DD-PBE0 on HSE06 geometries predicts that an oxygen divacancy in θ-aluminum(III) oxide (charge +1, spin 1/2, on the O site with 3 Al at a mean 1.83 Å and the O site with 3 Al at a mean 1.79 Å, about C1 symmetry, nucleus: Al with 5 O at 1.83 to 1.96 Å, 3.23 Å from the atom with the most spin) (remark: this charge is never the stable one) has a quadrupole coupling eQVzz/h of ²⁷Al of 7.62 MHz and a net spin on the atom (in its Voronoi cell) of 0.054 electrons. r2SCAN on HSE06 geometries gives a pair made of a calcium-for-aluminum substitution and a zinc-for-aluminum substitution in wurtzite aluminium nitride (charge +1, spin 3/2, about Cs symmetry, nucleus: Al with 4 N at 1.86 to 1.90 Å, 1.9 Å from the atom with the most spin, mean of 2 alike, the higher in isotropic coupling's size of 2 such) (remark: a state with opposed spins is lower; the ground state is unsure) a quadrupole coupling eQVzz/h of ²⁷Al of 5.36 MHz and a net spin on the atom (in its Voronoi cell) of -0.006 electrons. r2SCAN on HSE06 geometries gives Al on La's site next to a vacancy of O in hexagonal La2O3 in P-3m1 (charge +1, spin 1/2, on the O site with 6 La at a mean 2.73 Å, about Cs symmetry, nucleus: Al with 4 O at 1.80 to 1.81 Å, part of the defect, 6.01 Å from the atom with the most spin) a quadrupole coupling eQVzz/h of ²⁷Al of 7.88 MHz and a net spin on the atom (in its Voronoi cell) of 0.005 electrons.